r²SCAN run on La2Mg3Ag9 [C222] finished: net magnetization = 0.00 μB/atom
r2SCAN+U run on orthorhombic Cr5O12(100) [Pbcn] finished: adsorption energy E_ads of H2O on a surface metal or metalloid cation = -1.59 eV, adsorption energy E_ads of NH3 on a surface metal or metalloid cation = -2.06 eV, ΔΔE_ads(H2O − NH3) at a metal/metalloid ion site = 0.47 eV
r2SCAN+rVV10 run on monoclinic CdSbO2F [P21/c] finished: volume = 17.6 Å^3/atom
r²SCAN run on spinel Cu2GeO4(112) [I41/amd] finished: E_ads(H) from r2SCAN = -1.54 eV
band alignment in G0W0 (on r2SCAN's bands) run on triclinic Li2C2N8·2H2O(101) [P-1] finished: G0W0 ionization potential = 8.95 eV, E_vac − E_CBM (G0W0, most stable face) = 1.62 eV
HSE run on MgSbO2Cl [P21/m] finished: calculated E_g = 4.35 eV
RPBE run on orthorhombic Pr3Au5In [Amm2] finished: RPBE-calculated hydrogen adsorption energy ΔE_H* = -0.27 eV, RPBE-calculated oxygen adsorption energy ΔE_O* = -1.46 eV, RPBE adsorption energy of H relative to that of O = 1.19 eV
r²SCAN run on La7ScTi8Sb8O48 [P312], (0001) surface finished: surface energy σ = 1.19 J/m2
r²SCAN run on monoclinic TaPt3 [P21/m] finished: elongation of the Wulff shape = 1.03, equilibrium morphology flatness = 1.08, fractional area of the dominant set of symmetry-equivalent faces on the Wulff polyhedron = 21.3 %, weighted surface energy of the Wulff shape = 2.18 J/m2, energy of formation for a particle 5 nanometres in size = -0.495 eV per atom
r²SCAN run on Bi14MoO24 [P1], (-111) surface finished: surface energy σ = 0.25 J/m2
r²SCAN run on cubic FeCo10B3 [Fm-3m], dilute-limit Cu incorporation finished: solution energy of Cu = 0.47 eV, solution energy of Cu at the solubility limit = 0.47 eV, misfit volume of Cu = 1.0 Å^3, excess of the dissolution enthalpy at saturation over its element-referenced value = 0.00 eV
HSE run on monoclinic ordered CuGaTe0.5Se1.5 [C2] finished: formation energy from the elements = -0.57 eV per atom
HSE06+D3 run on triclinic HoAu3(NO2)4(NO3)16 [P-1] finished: volume = 13.3 Å^3/atom
HSE run on cubic PbTiO3 [Pm-3m] finished: formation energy from the elements = -2.33 eV per atom [observed: PbTiO3 (tetragonal, P4mm): formation enthalpy -1145.2 kJ/mol (298 K)]
r²SCAN run on CdTi(BO3)2 [R-3] finished: formation energy from the elements = -2.59 eV per atom
r2SCAN+U run on orthorhombic CaPrCrO4 [Cmc21] finished: calculated density = 5.58 g/cm^3, ΔE vs. competing phases = 41 meV atom⁻¹
r2SCAN+rVV10 run on tetragonal ordered Cd0.75Zn0.25Se [I-42m] finished: K_0 = 57 GPa
the study of a defect in DD-RSH-CAM (on r2SCAN's structures) run on normal spinel MgAl2O4, missing O atom (VO) finished: deepest defect level from the nearest band edge (DD-RSH-CAM) = 4.54 eV, DD-RSH-CAM depth of the anion-vacancy donor level below the CBM = 3.70 eV
HSE run on defect chalcopyrite CdIn2Se4 finished: HSE06 hole complexity factor = 0.8, m_h* in the lightest direction (HSE06) = 0.65 m0, HSE06-calculated hole mass m_h along the highest-mass direction = 0.91 m0, smallest HSE06-calculated vertical energy distance from the hole band to the next band near the VB edge = 0.07 eV, assured HSE06 complexity factor for holes = 0.8, assured HSE06 hole DOS effective mass = 0.61 m0
r²SCAN run on Zr3SnO7 [P21] finished: volume = 14.8 Å^3/atom
r²SCAN run on tetragonal NbCoRu [I4mm] finished: volume = 14.4 Å^3/atom
r²SCAN run on rhombohedral Hf2Mo2C3 [R-3m] finished: volume = 12.4 Å^3/atom
r²SCAN run on tetragonal HfNiIr2 [P4/mmm] finished: volume = 14.5 Å^3/atom
HSEsol run on orthorhombic AgZnInTe3 [C2221] finished: calculated lowest direct bandgap = 1.24 eV, calculated fundamental gap including spin–orbit effects = 0.97 eV, calculated density = 5.97 g/cm^3, ΔE vs. competing phases = 9 meV atom⁻¹